DFT results

the Σ35 (513)[11-2] symmetric tilt grain boundary in fcc Cu, pulled along its normal at 0 K with the lateral lattice held, 40-site bicrystal 4.4 Å across at its narrowest with boundaries 12 Å apart, 450 eV cutoff, strain counted from the clean bicrystal's length, tension positive by GGA-PBEsol -> normal traction at 0% strain -0.2 GPa, normal traction at 3% strain 5.4 GPa, normal traction at 6% strain 10.0 GPa, normal traction at 9% strain 13.5 GPa, normal traction at 12% strain 16.0 GPa, normal traction at 15% strain 17.5 GPa
ideal, defect-free CsCl-type NiAl lattice, tensile test along the (112) normal at 0 K with fixed in-plane lattice parameters and no shear, slip prevented by using the smallest cell, tension taken as positive by RPBE -> normal traction at 0% strain 0.1 GPa, normal traction at 3% strain 7.4 GPa, normal traction at 6% strain 12.8 GPa, normal traction at 9% strain 16.7 GPa, normal traction at 12% strain 19.5 GPa, normal traction at 15% strain 21.4 GPa